Computed values

When thortveitite (scandium disilicate) is calculated with PBEsol, the ΔHf is -3.21 eV per atom. When Cr4Zn2CP in P-3m1, No. 164 is calculated with PBEsol, the ΔHf is 0.00 eV per atom. We ran MACE-MPA-0 (machine-learned potential) on TaNb2W4Cu in R-3m, No. 166 and found that its ΔHf is 0.08 eV per atom. We ran LDA on ordered ZnS0.5Se0.5 in Cm, No. 8 (remark: doubtful: it includes the strain energy of another functional's geometry) and found that its ΔHf is -0.76 eV per atom. We ran PET-OMat-S (machine-learned potential) on HfSn2S4Se2 in P-3m1, No. 164 (remark: doubtful: it includes the strain energy of another functional's geometry) and found that its ΔHf is -0.74 eV per atom. When FeCo9Zn2 in P4/mmm is calculated with r²SCAN (remark: doubtful: it includes the strain energy of another functional's geometry), the ΔHf is 0.02 eV per atom. We ran PBEsol on BaTiO3 (barium titanate) in I4/m, No. 87 and found that its ΔHf is -3.02 eV per atom. When BaTiO3 (P4mm) is measured, the formation enthalpy is -1653 kJ/mol (298 K). We ran r2SCAN+rVV10 on Mn5CoZn4 in P4/mmm and found that its ΔHf is -0.16 eV per atom. We ran PBEsol on AgCu2LaBi2 in P-3m1 and found that its ΔHf is -0.23 eV per atom. We ran r2SCAN+rVV10 on TiVCSi in P-3m1, No. 164 and found that its ΔHf is -0.77 eV per atom. We ran HSE06 on TiAlRu in Pmma and found that its ΔHf is -0.57 eV per atom. We ran LDA on Co2NiAl in P4/mmm and found that its ΔHf is -0.29 eV per atom. We ran PBEsol on Be2Zn3Se2Te3 in R3m, No. 160 and found that its ΔHf is -0.44 eV per atom. We ran PBEsol on Mn2Cr3AlS8 in R-3m and found that its ΔHf is -0.77 eV per atom. When WTiTa2O8 in Cm is calculated with PBEsol, the ΔHf is -2.62 eV per atom. When U2Cu4Sb5 in I4/mmm, No. 139 is calculated with PBEsol, the ΔHf is -0.11 eV per atom. We ran PBEsol on NaSrCoH6 in F-43m, No. 216 and found that its ΔHf is -0.46 eV per atom. We ran SCAN on Nb2Co2GaSb in I-42d, No. 122 (remark: doubtful: it includes the strain energy of another functional's geometry) and found that its ΔHf is -0.48 eV per atom. When Ca2Ir4ZnGe3 in P-4m2 is calculated with TM, the ΔHf is -0.56 eV per atom. We ran optPBE-vdW on Hf5Pd in Cmmm, No. 65 and found that its ΔHf is -0.16 eV per atom. When Ti5C4N in Immm, No. 71 is calculated with MACE-MPA-0 (machine-learned potential), the ΔHf is -1.07 eV per atom. We ran mBEEF on Cs3ErV2O8 in P-3m1 (remark: doubtful: it includes the strain energy of another functional's geometry) and found that its ΔHf is -2.80 eV per atom. When TiW2Re4 in I4mm, No. 107 is calculated with r²SCAN, the ΔHf is -0.05 eV per atom. When Ca2Ir4CdSi3 in P-4m2 is calculated with PBEsol, the ΔHf is -0.68 eV per atom.